| compound | symmetry | experimental value | functional | result |
|---|---|---|---|---|
| InOF | Pbcm, #57 | - | HSE | computed band gap 2.8 eV |
| BaSbO3 | Fm-3m, #225 | - | r²SCAN | density 6.68 g/cm³; energy above competing phases 70 meV/atom; cohesive energy 4.82 eV/atom |
| Cs13Bi3F4 | Im-3m | - | r²SCAN | volume 44 Å³/atom |
| SrLa3Bi3Te | P4/mmm, #123 | - | r²SCAN | formation energy -1.5 eV/atom |
| La2ScAl3 | P63/mmc, #194 | - | r²SCAN | density 4.57 g/cm³; energy above competing phases 4 meV/atom; cohesive energy 4.24 eV/atom; states at Fermi level 0.57 per eV per atom |
| LiVN2 | Pna21 | - | r²SCAN | net magnetic moment 0.0 μB/atom |
| ilmenite CdSnO3 | - | band gap = 3.07 eV (ilmenite) | r2SCANh | computed band gap 2.7 eV |
| LiGeI3 | Cm, #8 | - | r2SCAN+D4 | density 4.00 g/cm³; energy above competing phases 66 meV/atom |
| KPbCl5 | I4mm, #107 | - | r²SCAN | net magnetic moment 0.0 μB/atom |
| TlCrMo2O8 | P-3, #147 | - | r²SCAN | volume 17 Å³/atom |
| dolomite-type MgSn(BO3)2 | - | - | GGA-PBE | formation energy -2.3 eV/atom |
| Ba2TiReO6 | P4/mmm | - | r2SCAN+U | largest atomic moment 1.11 μB; magnetisation 0.00 T; lead of parallel spins over the best other order -335 meV per magnetic atom |